DFT results

crystal & theory & remark & result \\
\hline
non-crystalline Ta2O5-SiO2-ZrO2-Al2O3 (29.9 mol% Ta2O5, 26.4 mol% ZrO2 and 9 mol% Al2O3, balance SiO2) & r²SCAN+rVV10 & a learned potential made the glass & density 5.377 g/cm³; Young's modulus (Y) 82.581 GPa; mean coordination of the cations 5.068; average bond distance 1.903 Å; formation energy per atom -3.118 eV/atom \\
amorphous Ta87Te13 oxide & r²SCAN+rVV10 & a learned potential made the glass & density 7.05 g/cm³ \\
non-crystalline SiO2-TiO2-Al2O3 (26.5 mol% TiO2 and 5.8 mol% Al2O3, balance SiO2) & r²SCAN+rVV10 & a learned potential made the glass & density 2.48 g/cm³ \\
non-crystalline Ta2O5-SiO2-TeO2 (27.9 mol% SiO2 and 25 mol% TeO2, balance Ta2O5) & r²SCAN+rVV10 & a learned potential made the glass & density 6.144 g/cm³; Young's modulus (Y) 71.071 GPa; mean coordination of the cations 4.962; average bond distance 1.896 Å; formation energy per atom -2.702 eV/atom \\
non-crystalline Al2O3/MgO-doped SiO2 (13.6 mol% Al2O3 and 5.7 mol% MgO) & r²SCAN+rVV10 & a learned potential made the glass & density 2.431 g/cm³; Young's modulus (Y) 75.695 GPa; mean coordination of the cations 4.090; average bond distance 1.687 Å; formation energy per atom -2.991 eV/atom \\
non-crystalline Si0.37Al0.29Sr0.27Ti0.07OxNy (N/(N+O) = 0.34) & a learned potential & - & density 3.381 g/cm³; atomic density (N) 72.662 atoms/nm³; average cation CN 4.904 \\
non-crystalline Ta2O5-PbO (40.8 mol% Ta2O5, balance PbO) & r²SCAN+rVV10 & a learned potential made the glass & density 8.11 g/cm³ \\
amorphous La60Hf40 oxynitride with 7% N & r²SCAN+rVV10 & a learned potential made the glass & density 7.421 g/cm³; Young's modulus (Y) 95.036 GPa; mean coordination of the cations 6.411; average bond distance 2.342 Å; formation energy per atom -3.577 eV/atom \\
amorphous Al70Hf30 oxynitride with 39% N & r²SCAN+rVV10 & a learned potential made the glass & density 5.611 g/cm³; Young's modulus (Y) 181.641 GPa; mean coordination of the cations 4.734; average bond distance 1.948 Å; formation energy per atom -2.567 eV/atom \\
non-crystalline In2O3-Ga2O3-ZnO-SnO2 (24.2 mol% ZnO, 21 mol% Ga2O3 and 14.5 mol% SnO2, balance In2O3) & r²SCAN+rVV10 & a learned potential made the glass & density 6.370 g/cm³; Young's modulus (Y) 111.214 GPa; mean coordination of the cations 5.231; average bond distance 2.067 Å; formation energy per atom -1.818 eV/atom \\
non-crystalline HfO2-Al2O3-ZrO2-SiO2 (27.3 mol% ZrO2, 13.6 mol% Al2O3 and 12.5 mol% SiO2, balance HfO2) & r²SCAN+rVV10 & a learned potential made the glass & density 6.291 g/cm³; Young's modulus (Y) 131.764 GPa; mean coordination of the cations 5.652; average bond distance 2.014 Å; formation energy per atom -3.501 eV/atom \\
non-crystalline As27Ge22Te51 & r²SCAN+rVV10 & a learned potential made the glass & density 5.32 g/cm³ \\
non-crystalline Hf0.76Y0.18La0.06OxNy (N/(N+O) = 0.24) & r²SCAN+rVV10 & a learned potential made the glass & density 8.59 g/cm³ \\
non-crystalline Se62Si38 & r²SCAN+rVV10 & a learned potential made the glass & density 3.198 g/cm³; Young's modulus (Y) 15.847 GPa; mean number of nearest neighbours 2.760; average bond distance 2.297 Å; formation energy per atom -0.363 eV/atom \\
non-crystalline Hf0.44Si0.38Zr0.18OxNy (N/(N+O) = 0.28) & r²SCAN+rVV10 & a learned potential made the glass & density 6.401 g/cm³; Young's modulus (Y) 130.148 GPa; mean coordination of the cations 5.227; average bond distance 1.996 Å; formation energy per atom -2.806 eV/atom \\
amorphous Zr63Si23Ba14 oxide & r²SCAN+rVV10 & a learned potential made the glass & density 4.75 g/cm³ \\